compound	system	functional	remark	result
interstitial Si near the interface of HfO2/SiO2 on Si(001)	1.3 Å into the amorphous HfO2 from interface 2, the first interface of SiO2 with HfO2, bonded to 1 Hf + 3 O at charge +2, bonded to 3 O + 1 Si at charge 0	HSE06	one site in one model; includes a wider rearrangement of the stack; its depth differs with its charge; this method missed its lab check	thermodynamic transition level ε(+2/+1) relative to the Si valence band maximum 1.00 eV; separation of the Si conduction-band bottom from the +2/+1 charge-state transition level, E_CBM − ε 0.13 eV; defect level (+2/+1) above EV of a-SiO2 4.50 eV; EC − Et (+2/+1, a-SiO2) 2.97 eV; defect level (+2/+1) above EV of a-HfO2 4.19 eV; EC − Et (+2/+1, a-HfO2) 1.36 eV
amorphous multicomponent oxide with In, Ga and Zn cations in a mole ratio of 4:1:1	O atom (bonded to 3 In and 1 Zn; 2.69 Å from the defect) at interstitial H (charge -1; as H on metal; nearest metals Zn at 1.6 Å, In at 1.9 Å, Ga at 2.8 Å, In at 2.9 Å and Ga at 3.0 Å)	r2SCAN	such values missed their lab check; a learned potential made the glass; usually not the lowest form at this charge; includes a lasting rearrangement of the glass	¹⁷O quadrupole coupling constant (C_Q) 3.70 MHz; quadrupolar asymmetry parameter ηQ 0.79